Formula & Space group & Theory & Result \\
\hline
Fr3Rb2(O2)4 & C2/m & r2SCAN+rVV10 & net magnetization 0.23 μB/atom \\
La2MnGa6 & Fm-3m & r2SCAN meta-GGA & average Bader charge of La 1.39 e; average Bader charge of Mn 0.38 e; average Bader charge of Ga -0.53 e \\
LiNaCsAs & P21/m & r2SCAN+rVV10 & NN Li–As separation 2.60 angstrom; NN Na–Li separation 2.89 angstrom; NN Cs–Li separation 3.52 angstrom \\
SnRb & I41/acd & r2SCAN meta-GGA & formation energy relative to the convex hull 0.0 meV atom⁻¹; cohesive energy (E_coh) 2.38 eV per atom; D_calc 4.00 g/cc; formation energy with SOC -0.374 eV per atom \\
Tl2WOCl5 & I4mm & r2SCAN+U+rVV10 & EFG tensor eigenvalue Vzz for Tl 5.18 ×10²¹ V/m²; quadrupole asymmetry parameter for thallium 0.13; EFG tensor eigenvalue Vzz for W -13.7 ×10²¹ V/m²; quadrupole asymmetry parameter for tungsten 0.00; EFG tensor eigenvalue Vzz for O -5.82 ×10²¹ V/m²; quadrupole asymmetry parameter for oxygen 0.00 \\
MoNaH2F8 & Cccm & r2SCAN+U & net magnetization 0.00 μB/atom \\
La(H2PO2)3 & P-1 & r2SCAN meta-GGA & elastic constant C24 3.1 GPa; elastic constant C25 -1.5 GPa; elastic constant C26 4.0 GPa; elastic constant C34 3.7 GPa; elastic constant C35 -2.3 GPa; elastic constant C36 -4.0 GPa \\
Bi10Ca2O17 & P1 & r2SCAN+rVV10 & elastic constant C11 99.3 GPa; elastic constant C12 21.9 GPa; elastic constant C13 19.2 GPa; elastic constant C22 114 GPa; elastic constant C23 20.2 GPa; elastic constant C33 58.4 GPa \\
Sr3BaN2H2 & Cm & r2SCAN meta-GGA & formation energy relative to the convex hull 11 meV atom⁻¹; cohesive energy (E_coh) 3.44 eV per atom; D_calc 4.30 g/cc \\
PtIr2Nb & P4/mmm & r2SCAN meta-GGA & Nb 4d orbital occupancy per atom 4.1; Nb 4d-band center vs. EF (occupied states) -4.09 eV; Ir 5d orbital occupancy per atom 7.9; Ir 5d-band center vs. EF (occupied states) -3.69 eV; Pt 5d orbital occupancy per atom 8.8; Pt 5d-band center vs. EF (occupied states) -4.68 eV \\
Cs2Li2SiS4 & P-1 & r2SCAN+rVV10 & electron effective mass m* 0.59 m_e \\
Pu2RbF7 & Cmmm & r2SCAN shifted to the HSE06 gap & na(589 nm) 1.49; index of refraction along b at a wavelength of 589 nm 1.49; index of refraction along c at a wavelength of 589 nm 1.50 \\
AgAlSe2O8 & P-3 & r2SCAN meta-GGA & elastic constant C15 2.9 GPa \\
BaLaAg4 & Pmmm & r2SCAN meta-GGA & volume-normalised absorption cross-section of a small spherical particle in water over 400–700 nm 36 μm²/μm³; volume-normalised absorption cross-section of a small spherical particle in water over 700–1350 nm 6.5 μm²/μm³ \\
NiMoWP3 & C2/m & r2SCAN meta-GGA & average Bader charge of W 1.02 e; average Bader charge of Mo 0.90 e; average Bader charge of Ni 0.19 e; average Bader charge of P -0.70 e \\
Ga2Cu2Sr3 & Pbcm & r2SCAN meta-GGA & average Bader charge of Sr 1.24 e; average Bader charge of Cu -0.73 e; average Bader charge of Ga -1.13 e \\
KCuZrF7 & Cmcm & r2SCAN shifted to the HSE06 gap & direct absorption edge (α = 1 μm⁻¹) 5.04 eV; calculated absorption edge offset above Eg 0.01 eV; direct absorption edge (α = 10 μm⁻¹) 6.10 eV; α_dir(589 nm) 0.00 per μm; ideal PCE at 0.5 μm absorber thickness (direct transitions only) 0.0 % \\
KPtS2O9 & P-1 & r2SCAN meta-GGA & net magnetization 0.03 μB/atom \\
Zn5Ru5Y2 & Pmmm & r2SCAN meta-GGA & net magnetization 0.11 μB/atom \\
MnSb4Se7 & Cm & r2SCAN+rVV10 & average spin moment ms per Mn site including the moments it induces 5 μ_B \\
C12H16CdN2O10 & P-1 & r2SCAN+rVV10 & calculated Eg 3.19 eV \\
ZnTiB2O6 & P21/c & r2SCAN + spin-orbit coupling & SOC-induced valence-band spin splitting 0.00 meV; spin-splitting parameter α of the valence band 0.00 eV Å; energy separation of the spin-split conduction bands 0.00 meV; k-linear conduction-band spin-splitting coefficient 0.00 eV Å \\
AcScGa2O6 & R-3 & r2SCAN meta-GGA & Sc 3d orbital occupancy per atom 1.1; scandium 3d band centre (filled states only, valence band top at zero) -2.29 eV; Ga 4s orbital occupancy per atom 0.5; gallium 4s band centre (filled states only, valence band top at zero) -5.00 eV; Ga 4p orbital occupancy per atom 0.7; gallium 4p band centre (filled states only, valence band top at zero) -2.97 eV \\
CaIn2P2 & R-3m & r2SCAN+rVV10 & electron effective mass m* 0.28 m_e \\
AlFe7 & Fm-3m & r2SCAN meta-GGA & local magnetic moment on Al -0.15 μ_B \\
AuLaBa2 & P4mm & r2SCAN meta-GGA & plasma energy 2.18 eV; Fermi velocity vF (rms) 3.17 ×10⁵ m/s; interconnect figure of merit ρλ 36.4 ×10⁻¹⁶ Ω m²; ωp,min 1.37 eV; largest principal plasma frequency 2.49 eV; product of resistivity and electron mean free path along the most favourable axis 28.6 ×10⁻¹⁶ Ω m² \\
C6H4Cl2CuN2 & P21/c & r2SCAN+rVV10 & formation energy relative to the convex hull 283 meV atom⁻¹; cohesive energy (E_coh) 4.88 eV per atom; D_calc 2.02 g/cc \\
C6H6CrN4S2 & P212121 & HSE06 hybrid DFT & calculated direct band gap 3.08 eV \\
Ag4LiNa3Cl8 & R-3m & r2SCAN meta-GGA & EFG tensor eigenvalue Vzz for Na 0.099 ×10²¹ V/m²; quadrupole asymmetry parameter for sodium 0.87; magnitude of CQ(Na) 0.248 MHz; highest nuclear quadrupole resonance frequency of sodium 0.139 MHz; EFG tensor eigenvalue Vzz for Li 0.00 ×10²¹ V/m² \\
Ba2MgZn4Ga3 & P-4m2 & r2SCAN meta-GGA & heat of formation -0.33 eV per atom \\
Sr3Te4O11 & P-1 & r2SCAN meta-GGA & VB1–VB2 splitting 0.00 eV \\
Zn2RuMg8 & C2/m & r2SCAN meta-GGA & B0 48 GPa \\